DFT results

With HISS, we obtain for Rh2Pt intermetallic (Immm, no. 71) a lowest optical phonon at the zone centre (negative if imaginary) of 129.5 cm⁻¹.

Calculations on Hg3Mg2Se3Te2 (R3m, no. 160) ((0001)-plane biaxial strain: +3%) with DFT (r2SCAN) yield a lowest optical phonon at the zone centre (negative if imaginary) of 16.53 cm⁻¹.

Calculations on cesium rubidium sulfide (CsRbS) (P4_2/mmc, no. 131) with DFT (PBEsol) yield a lowest optical phonon at the zone centre (negative if imaginary) of 40.50 cm⁻¹.

With SevenNet-l3i5 (machine-learned potential), we obtain for Ag2La2N3O (Pm, no. 6) a lowest optical phonon at the zone centre (negative if imaginary) of 47.81 cm⁻¹.

With DFT (PBEsol), we obtain for Sb3Se2 (R-3m, no. 166) ((0001)-plane biaxial strain: -2.4%) a lowest optical phonon at the zone centre (negative if imaginary) of 42.30 cm⁻¹.

With DFT (PBEsol), we obtain for Hf3TaNi2 intermetallic (Fmm2, no. 42) a lowest optical phonon at the zone centre (negative if imaginary) of 92.22 cm⁻¹, an electron-phonon coupling constant λ of 0.433 and an electrons' mean free path at 300 K of 2.968 nm.

Calculations on ScPdNi4 intermetallic (F-43m, no. 216) (-1.5% uniaxial strain parallel to [110]) with DFT (PBEsol) yield a lowest optical phonon at the zone centre (negative if imaginary) of 120.4 cm⁻¹.

With SevenNet-0+D3(BJ) (machine-learned potential), we obtain for potassium tellurate(VI) (I-42m, no. 121) a lowest optical phonon at the zone centre (negative if imaginary) of 54.63 cm⁻¹.

With DFT (PBEsol), we obtain for manganese tin sulfide (Mn2SnS4) (Cmmm, no. 65) ([010]–[100] shear strain: +2.25%) a lowest optical phonon at the zone centre (negative if imaginary) of 69.50 cm⁻¹.

With DFT (r2SCAN), we obtain for sodium thorium arsenide (Na2ThAs2) (P-3m1, no. 164) ((11-20)-plane biaxial strain: +1.2%) a lowest optical phonon at the zone centre (negative if imaginary) of 98.19 cm⁻¹.

Calculations on zinc silicide (Zn2Si) (Fm-3m, no. 225) with DFT (r2SCAN) yield a lowest optical phonon at the zone centre (negative if imaginary) of 135.7 cm⁻¹.

Calculations on CGa2O (I-42d, no. 122) with DFT (PBEsol) yield a lowest optical phonon at the zone centre (negative if imaginary) of 143.2 cm⁻¹.

Calculations on KYIn2Br6 (R3) with DFT (r2SCAN) yield a lowest optical phonon at the zone centre (negative if imaginary) of 32.99 cm⁻¹, a mean electronic relative permittivity of 3.492, a long-wavelength refractive index (mean over directions) of 1.869 and a birefringence (extraordinary less ordinary index) of -0.041.

With DFT (r2SCAN), we obtain for ordered Hg0.75Zn0.25S (R3m, no. 160) a lowest optical phonon at the zone centre (negative if imaginary) of 18.08 cm⁻¹.

Calculations on Mn2RhIn intermetallic (F-43m, no. 216) (lattice parameters set to Mn2CoIn values) with PET-OMat-S (machine-learned potential) yield a lowest optical phonon at the zone centre (negative if imaginary) of 170.2 cm⁻¹.

In the lab, unstrained Bi2O3 (P21/c) shows a refractive index of 2.45 (at 589 nm). With DFT (r2SCAN), we obtain for HP-Bi2O3 (P31c) (-0.8% biaxial strain in the (0001) plane) a lowest optical phonon at the zone centre (negative if imaginary) of 24.06 cm⁻¹, a mean electronic relative permittivity of 6.495, a long-wavelength refractive index (mean over directions) of 2.549 and a birefringence (extraordinary less ordinary index) of 0.030.